## NbWB2 [I41md]
r²SCAN results
volume: 10.8 Å³/atom

## YCoC [P42/mmc], (102) surface
r²SCAN results
surface energy: 1.88 J/m2

## BaGe<sub>2</sub> (11-22) surface [P-3m1, No. 164]
r²SCAN results
surface energy: 0.52 J/m2

## Mn9Ga5Al2 [P4/mmm]
r²SCAN results
density: 6.65 g/cm³
energy above competing phases: 9 meV/atom
cohesive energy: 3.39 eV/atom
states at Fermi level: 0.49 per eV per atom

## TiS [P-6m2, No. 187]
r2SCAN+DMFT at 600 K with a fixed double counting, paramagnetic results
paramagnet's gap by DMFT: 0.0 eV
mass enhancement by DMFT: 1.19
largest instantaneous local moment along one axis by DMFT: 1.56 μB
paramagnet's largest lasting local moment along one axis by DMFT: 0.05 μB

## LaSc<sub>3</sub>S<sub>6</sub> [P2<sub>1</sub>/c, No. 14], without spin polarization
r2SCAN+rVV10 results
volume: 22.0 Å³/atom

## Ti<sub>4</sub>MnAl<sub>3</sub> [P4/mmm, No. 123]
GGA-PBEsol results
formation energy: -0.30 eV/atom

## Ru7C [P-3m1]
r²SCAN results
volume: 12.5 Å³/atom

## Y<sub>2</sub>PtP<sub>2</sub>S [R-3m, No. 166]
r2SCAN+rVV10 results
net magnetic moment: 0.00 μB/atom

## PdInF<sub>5</sub> [C222<sub>1</sub>, No. 20]
r²SCAN results
largest atomic moment: 1.39 μB
magnetisation: 0.00 T

## FeZrF<sub>7</sub> [P-1, No. 2]
r2SCAN+U+rVV10 results
formation energy: -3.41 eV/atom

## LaW<sub>2</sub>N<sub>3</sub> [P4/mmm, No. 123]
r²SCAN results
formation energy: -1.00 eV/atom